Calculated properties

Cl:Si(111) surface, reaction SiH4(g) + Cl* → SiH3* + HCl(g) (exchange with a surface group; the two bonds swap partners) at a surface Si atom, cell area 1.15 nm² | r²SCAN+rVV10 | length of the new Si-Si bond in the product: 2.37 Å